Simulation summary

When CaCuGa in C2/m is calculated with r²SCAN, the Bader volume averaged over Ca sites is 14.1 Å^3, the Bader volume averaged over Cu sites is 21.1 Å^3 and the Bader volume averaged over Ga sites is 23.4 Å^3. We ran r²SCAN on PdPtZn in Cmmm and found that its electron occupation of the 4d subshell per palladium atom is 9.4, its band center ε_4d − E_F of occupied Pd states is -2.78 eV, its electron occupation of the 5d subshell per platinum atom is 9.2, its band center ε_5d − E_F of occupied Pt states is -2.90 eV, its electron occupation of the 3d subshell per zinc atom is 10 and its band center ε_3d − E_F of occupied Zn states is -7.20 eV.